Computed values

Task: estimate the B2GP-PLYP-D3(BJ)//ωB97X-D3(BJ) result for the gas-phase dissociative ionization e⁻ + Zr(OMe)4(OH2) → Zr(OMe)3(OH2)⁺ + OCH3 + 2 e⁻ (remark: not checked against measurements).
Answer: reaction threshold energy from thermochemistry at 0 K 9.37 eV

Q: What does B2GP-PLYP-D3(BJ)//ωB97X-D3(BJ) give for the gas-phase ion-pair formation e⁻ + Mo(tBu)F5 → MoF5⁻ + tBu⁺ + e⁻ (remark: not checked against measurements)?
A: The reaction threshold energy from thermochemistry at 0 K is 4.54 eV.

Q: What does PBE0-D3(BJ)//ωB97X-D3(BJ) give for the reaction SiHClBr(g) + e⁻ → SiClBr(g) + H⁻(g) (remark: not checked against measurements)?
A: The reaction threshold energy from thermochemistry at 0 K is 1.49 eV.

Task: estimate the PBE0-D3(BJ)//ωB97X-D3(BJ) result for the gas-phase dissociative ionization e⁻ + TaCl4(SMe) → TaCl3(SMe)⁺ + Cl + 2 e⁻ (remark: not checked against measurements).
Answer: reaction threshold energy from thermochemistry at 0 K 10.53 eV

Q: What does CCSD(T)//ωB97X-D3(BJ) give for the gas-phase dissociative ionization e⁻ + PS → P⁺ + S + 2 e⁻ (remark: not checked against measurements)?
A: The reaction threshold energy from thermochemistry at 0 K is 14.82 eV.

Task: estimate the B2GP-PLYP-D3(BJ)//ωB97X-D3(BJ) result for the gas-phase dissociative ionization e⁻ + Ru(OMe)2 → Ru(OMe)⁺ + OCH3 + 2 e⁻ (remark: not checked against measurements).
Answer: reaction threshold energy from thermochemistry at 0 K 10.72 eV

Task: estimate the ωB97M-V//ωB97X-D3(BJ) result for the gas-phase dissociative ionization e⁻ + ZnCl(OPh) → Zn(OPh)⁺ + Cl + 2 e⁻ (remark: not checked against measurements; a ground state's spin is unsure).
Answer: reaction threshold energy from thermochemistry at 0 K 11.97 eV

Q: What does PBE0-D3(BJ)//ωB97X-D3(BJ) give for the gas-phase dissociative ionization e⁻ + Si(OEt) → Si + OEt⁺ (rearranged) + 2 e⁻ (remark: not checked against measurements)?
A: The reaction threshold energy from thermochemistry at 0 K is 10.77 eV.